Simulation summary

With r2SCAN, we obtain for an In atom (bonded to 6 O; to 5 O without the defect; 3.75 Å from the defect) at an O vacancy (charge 0; the missing O was bonded to 3 In; nearest metals In at 1.3 Å, In at 2.2 Å, In at 3.0 Å, Zn at 3.3 Å and In at 3.3 Å) in amorphous In-Ga-Zn-O (In:Ga:Zn = 5:1:6) (remark: not checked against measurements; a learned potential made the glass; includes a lasting rearrangement of the glass; with the core hole its sign may differ) an initial-state In 1s binding energy relative to the average for indium in the defect-free film of 0.00 eV and an initial-state contribution to the In 1s binding energy shift, referenced to the same atom with no defect present of -0.05 eV. With ωB97X-D3(BJ), we obtain for gaseous RuH2(CO)⁻ (doublet, anion of: carbonyldihydridoruthenium) a minimum Ru–H distance between central atom and ligand of 1.577 Å, a center-to-ligand d_max(Ru–H) of 1.820 Å, a d(Ru–C) of 1.813 Å, a narrowest C–Ru–H angle of 82 degrees, a max. bond angle C-Ru-H of 174 degrees and a H–Ru–H angle of 104 degrees.